DFT results

Formula & Symmetry & System & measured & Theory & Remark & Result \\
\hline
orthorhombic Al$_2$Ca$_2$O$_5$ & Fmmm, No. 69 & Ga at the Al position (4-fold site), 1 in every 8 substituted & - & HSEsol & - & calculated widest DOS gap near the Fermi level E$_F$ 4.807 eV; calculated highest occupied to lowest unoccupied eigenvalue gap 4.807 eV \\
BaYSe2F & P4/mmm & In substituting for Y, 1 in 8 & - & DFT (r2SCAN) & - & calculated widest DOS gap near the Fermi level E$_F$ 1.870 eV; calculated highest occupied to lowest unoccupied eigenvalue gap 1.870 eV \\
tetragonal AlBAs$_2$ & P$\bar{4}$m2, No. 115 & - & - & AM05 & - & calculated widest DOS gap near the Fermi level E$_F$ 0.443 eV; calculated highest occupied to lowest unoccupied eigenvalue gap 0.443 eV \\
SrBi2SnO6 & R3 & - & - & DD-r²SCANH & - & calculated widest DOS gap near the Fermi level E$_F$ 4.622 eV; calculated highest occupied to lowest unoccupied eigenvalue gap 4.622 eV \\
gamma-Mg$_2$GeO$_4$ & - & - & Mg2GeO4 (spinel, Fd-3m): optical gap 5.1 eV (film, spectroscopic ellipsometry) & r²SCAN50 & - & calculated widest DOS gap near the Fermi level E$_F$ 9.324 eV; calculated highest occupied to lowest unoccupied eigenvalue gap 9.324 eV \\
delafossite YCuO2 & R-3m & Al substituting for Cu, 1 in 7 & undoped YCuO2 (phase not stated): optical gap 3.5 eV & r²SCAN+D3(BJ) & - & calculated widest DOS gap near the Fermi level E$_F$ 1.343 eV; calculated highest occupied to lowest unoccupied eigenvalue gap 1.343 eV \\
Sc3InAl2N6 & Pmmm & Sn substituting for Al, 1 in 8 & - & r²SCAN+SOC & - & calculated widest DOS gap near the Fermi level E$_F$ 1.342 eV; calculated highest occupied to lowest unoccupied eigenvalue gap 0.000 eV \\
monoclinic InHg$_2$CuSe$_4$ & Cm, No. 8 & neutral In vacancy, 32 atoms/cell & - & hybrid DFT (HSE06) & - & calculated widest DOS gap near the Fermi level E$_F$ 0.327 eV; calculated highest occupied to lowest unoccupied eigenvalue gap 0.000 eV \\
orthorhombic Mn$_3$Rb$_2$Se$_4$ & Ibam, No. 72 & neutral Rb self-interstitial, 36 atoms/cell & - & HSE12s & not the ground state & calculated widest DOS gap near the Fermi level E$_F$ 2.035 eV; calculated highest occupied to lowest unoccupied eigenvalue gap 0.115 eV; M$_{tot}$ per cell 59 μ_B; maximum local spin moment 4.616 μ_B \\
orthorhombic SrBa$_2$O$_3$ & Immm, No. 71 & Br at the O position (site 2 of 2), 16.7% Br substitution & - & hybrid DFT (HSE06) & - & calculated widest DOS gap near the Fermi level E$_F$ 3.669 eV; calculated highest occupied to lowest unoccupied eigenvalue gap 0.000 eV \\
monoclinic Sb$_3$O$_4$Cl & P2/c, No. 13 & neutral O vacancy (2-fold site), 32 atoms/cell & - & hybrid DFT (HSE06) & - & calculated widest DOS gap near the Fermi level E$_F$ 2.756 eV; calculated highest occupied to lowest unoccupied eigenvalue gap 2.756 eV \\
monoclinic InCdLiSe$_3$ & Cm, No. 8 & Cl at the Se position (next to 1 Cd, 2 In and 1 Li), 1 in every 18 substituted & - & hybrid DFT (HSE06) & - & calculated widest DOS gap near the Fermi level E$_F$ 1.837 eV; calculated highest occupied to lowest unoccupied eigenvalue gap 0.000 eV \\